1. Bi4SbY5 (Immm): PBEsol density of states N(E) averaged over approximately EF ± 0.4 eV 0.178 states/eV per atom
2. NbPd6Sc (P4/mmm), neutral niobium on the scandium site, calculated in a cell of 32 atoms: r2SCAN average outward relaxation of the first-neighbor shell around the defect -0.031 Å, largest displacement of a host atom 0.037 Å